With DFT (PBEsol), we obtain for the (100) surface of Ni2GaSb (Pmn21) (7.3 Å film) a density of states within about 0.2 eV of the Fermi level of 0.748 states/eV per atom. With WC, we obtain for the (100) NaYBi surface (I4/mmm) (6.7 Å film) a density of states within about 0.2 eV of the Fermi level of 0.739 states/eV per atom. With HSE06@PBE, we obtain for the (110) thortveitite-type Mg2As2O7 surface (C2/m) (5.1 Å film) an electron affinity of 3.75 eV. With r2SCAN+D3(BJ), we obtain for a sheet of MoSeS (C2/m) (2 layers) an ionization potential of 5.44 eV. With DFT (PBEsol), we obtain for the (11-20) Si2CGe surface (P3m1) (6.9 Å film) a surface energy of 0.51 J/m2. With DFT (PBEsol), we obtain for the (11-20) HfTiC surface (R3m) (6.3 Å film) a work function of 3.21 eV. With DFT (PBEsol), we obtain for the (101) defect stannite ZnGa2S4 surface (18.6 Å film) a surface energy of 0.62 J/m2. Calculations on Bi on the Se site (Bi_Se) (next to 3 W) in TaWS3Se (P3m1) (1 in 6) with DFT-LDA yield a density of states within about 0.4 eV of the Fermi level of 0.474 states/eV per atom. With SCAN, we obtain for the (10-10) Fe2P-type Pt2Ge surface (11.7 Å film) a work function of 5.21 eV. Calculations on the (100) Zr6CN5 surface (C2/m) (14.5 Å film) with PW91 (remark: doubtful: it includes the strain energy of another functional's geometry) yield a surface energy of 2.58 J/m2. With DFT (PBE), we obtain for the (001) ZrGe surface (Fm-3m) (5.4 Å film) (remark: doubtful: it includes the strain energy of another functional's geometry) a surface energy of 0.91 J/m2. Calculations on a neutral Li interstitial defect (Li_i) in perovskite KMgF3 (40-atom cell, from the pure elements) with r2SCAN+rVV10 yield a formation energy of 3.86 eV.